Computed values

Within PET-OMat-S (machine-learned potential), a Sn substitutional on Fe (12-fold site) in ε-Fe5Al8 (1 out of 10) is found to have a substitution energy E_sub of 2.0 eV.
A Ca substitutional on Te in β-tellurium(VI) oxide (1 out of 8) was studied in DFT-HSE06 (remark: doubtful: it includes the strain energy of another functional's geometry), where its substitution energy E_sub equals 4.7 eV.
Within PET-OMat-S (machine-learned potential), a Cu substitutional on Fe in hexagonal FeCo5 (space group P-62m) (1 out of 6) is found to have a substitution energy E_sub of 0.3 eV.
A P substitutional on N (site 3 of 8) in monoclinic GaAl3B4N8 (space group Cm) (1 out of 16) was studied in DFT-HSE06 (remark: doubtful: it includes the strain energy of another functional's geometry), where its substitution energy E_sub equals 7.4 eV.
Within DFT-PBEsol, a Cu substitutional on Rh in A15 Cr3Rh (1 out of 8) is found to have a substitution energy E_sub of 0.5 eV.
A B substitutional on C (next to 3 Ni and 6 Ti) in hexagonal TiNiC (space group P-62m) (1 out of 9) was studied in SOGGA, where its substitution energy E_sub equals -0.3 eV.
A Mo substitutional on W in tetragonal Al2WO6 (space group P42/mnm) (1 out of 4) was studied in WC (remark: doubtful: it includes the strain energy of another functional's geometry), where its substitution energy E_sub equals 1.1 eV.
An In substitutional on Si (6-fold site) in monoclinic HfGe2Si3N8 (space group C2/m) (1 out of 6) was studied in DFT-r2SCAN, where its substitution energy E_sub equals 4.3 eV.